Computed values

vacuum-separated ZrO2 (101) slab containing 8 cation planes and constructed from the non-centrosymmetric orthorhombic structure (space group Pca2_1), polar axis c, at +3% biaxial strain, with 1 × (OH⁻ added on the positive face and H⁺ added on the negative face) per 39 Å² cell by r2SCAN+rVV10 (remark: not checked against measurements; sensitive to the arrangement of H) => vacuum level at the polarization's positive face minus that at its negative face 1.55 eV, change in ionisation energy from the bare film (from the bulk band edge, mean of both faces) 0.36 eV